Simulation summary

Q: What does DFT-r2SCAN give for an In atom (bonded to 6 O; 3.16 Å from the defect) at an O vacancy (charge 0; the missing O was bonded to 1 Ga and 3 Zn; nearest metals Zn at 1.6 Å, Ga at 1.7 Å, Zn at 2.3 Å, Zn at 2.5 Å and In at 3.2 Å) in amorphous In-Ga-Zn-O (In:Ga:Zn = 3:2:1) (remark: such values missed their lab check, which had only other elements; a learned potential made the glass)?
A: The ¹¹⁵In quadrupolar coupling constant C_Q is 196 MHz and the quadrupolar asymmetry parameter ηQ is 0.87.